DFT results

| formula | symmetry | functional | mean distance from Hf to its 7 nearest neighbours [Å] |
|---|---|---|---|
| HfTiO4 | Pc | PBEsol | 2.133 |
| HfZr3S8 | P1 | PBEsol | 2.586 |